Computed values

amorphous InGaZnO4 of low density (5.24 g/cm³), Ga atom (bonded to 4 O; 3.97 Å from the defect) at an O vacancy (charge 0; the missing O was bonded to 2 In and 2 Zn; nearest metals In at 1.7 Å, Zn at 1.9 Å, In at 2.1 Å, Zn at 2.1 Å and Ga at 3.4 Å)
functional: HSE06 on r2SCAN geometries
remark: such values missed their lab check; a learned potential made the glass
quadrupole interaction constant C_Q of the ⁷¹Ga nucleus: 16.4 MHz